{"formula": "N_O in low-density a-InGaZnO4 (5.24 g/cm³)", "case": "site: O, original bonds: O–Zn 1.86 Å, O–Zn 1.89 Å, O–In 2.05 Å", "xc": "DD-PBE0", "remark": "a learned potential made the glass; not checked against measurements, and a related check on crystals missed; a single hole may be bound too weakly; one site in one model", "(+1/0) donor level below the conduction band [eV]": 1.97, "(0/−1) acceptor level below the conduction band [eV]": 1.05, "(+1/0) donor level above the valence band [eV]": 1.87, "(0/−1) acceptor level above the valence band [eV]": 2.79}